Calculated properties

polar Pca2₁ phase of ZrO2 with 3.12 cat.% In and 3.12 cat.% Ta, stress-free, one quasi-random Zr30InTaO64 cell, uniform polarization reversal with the polar and spacer layers swapping roles by r2SCAN+rVV10 (remark: this method missed its lab check; another path to the same state is lower; real films switch at far lower fields) → E_c,int from the path's maximum slope, forward direction 14.7 MV/cm, backward intrinsic coercive field (maximum-slope estimate from the switching path) 14.5 MV/cm
the gas-phase ion-pair formation e⁻ + ReF6 → ReF5⁺ + F⁻ + e⁻ by PBE0-D3(BJ)//ωB97X-D3(BJ) (remark: not checked against measurements) → thermodynamic threshold energy at 0 K 10.93 eV
reaction Ti(N(CH3)2)2Cl2* → Ti(N(CH3)2)Cl2* + N(CH3)2* on Al-terminated γ-TiAl(110) by RPBE//rev-vdW-DF2 → energy barrier for the surface reaction from the adsorbed initial state 0.57 eV, transition-state level on the energy profile, with the gas-phase reactant as zero 0.13 eV
tetragonal (P4mm) BaTiO3(001) sandwiched between SrO-terminated SrRuO3(001) electrodes under short-circuit conditions, 9 cation planes thick, ending in TiO2, cubic perovskite SrRuO3 strained to fit the film, abrupt single-domain model by r2SCAN+rVV10 (remark: not checked against measurements) → lower principal misfit strain in the electrode fitted to the film (+ tensile, − compressive) 1.2 %, higher principal epitaxial strain of the electrode on the film (tensile positive) 1.2 %
alpha-Al2O3 in R-3c, Ge–H defect pair (Ge_Al–H_i), charge +1, spin 1/2, about C1 symmetry, nucleus: O with 3 Al at 1.87 to 1.94 Å and 1 Ge at 2.14 Å, 2.14 Å from the atom with the most spin by DD-PBE0 on HSE06 geometries (remark: this charge is never the stable one) → Fermi contact hyperfine coupling a_iso of ¹⁷O -79.1 MHz, ¹⁷O dipolar hyperfine coupling T (A∥ = a_iso + 2T) -13.7 MHz, C_Q(¹⁷O) 2.33 MHz, Voronoi spin population of the atom 0.084 electrons
ZnO (P63mc) with H on 2.08% of the O sites (8.8×10²⁰ cm⁻³), periodic array of neutral dopants, at the undoped r2SCAN lattice, site symmetry 3m, no spin-orbit coupling by LAK on r2SCAN geometries (remark: the same calculation in HSE06 missed its lab check; another form is close in energy, and other methods may prefer it) → calculated ΔE_g (undoped host, same electron density, jellium background) -0.006 eV, absorption-edge blueshift for the pristine host with as many added electrons and a uniform compensating background 1.136 eV, conductivity effective mass of the undoped host with an equal electron concentration in jellium 0.438 m_0, unscreened ω_p of the jellium-compensated pristine host at equal electron concentration 1.67 eV
amorphous GaZnO_x (Ga/Zn = 2/1), Ga atom (bonded to 5 O; to 4 O without the defect; 3.70 Å from the defect) at an O vacancy holding one H (charge +1; as H on metal; the missing O was bonded to 3 Ga; nearest metals Ga at 1.8 Å, Ga at 2.0 Å, Ga at 2.3 Å, Ga at 3.3 Å and Zn at 3.4 Å) by DFT-r2SCAN (remark: not checked against measurements; a learned potential made the glass; without the cell's charged background, about 0.2 eV higher per unit of positive charge; with the core hole its sign may differ) → initial-state Ga 1s core-level shift (CLS) from the mean Ga binding energy in the defect-free film -0.05 eV, Ga 1s binding energy shift without final-state effects, relative to the same atom in the absence of the defect 0.12 eV
Si-O bond breaking by H2O2(aq), without O-O scission, in SiO2 modeled as a Si(OH)F2-OSiH3 cluster, 3 further explicit waters, etchant at 1 mol/L, associative path by DLPNO-CCSD(T)/CBS//B3LYP-D4 plus ωB97M-V/SMD solvation (remark: this method missed its lab check) → Gibbs free energy change from the separated reactants to the product complex at 25 °C 57.3 kJ/mol